Simulation summary

With DD-PBE0, we obtain for O-site N in amorphous In-Zn mixed oxide ([In]:[Zn] = 2:1) (at an O site originally bonded to In at 2.04 Å, In at 2.05 Å, In at 2.11 Å, Fermi level at the conduction band minimum, against ½N2 and ½O2) (remark: a learned potential made the glass; not checked against measurements, and a related check on crystals missed; one site in one model; includes a lasting rearrangement of the glass) a defect formation energy, q = +1 of 5.73 eV.
With rev-vdW-DF2, we obtain for SiH₂/Ru(101̄1) (remark: this method missed its lab check; some starts fell apart, so it may be short-lived) a formation energy relative to SiH₄(g) and H₂(g) of -2.20 eV.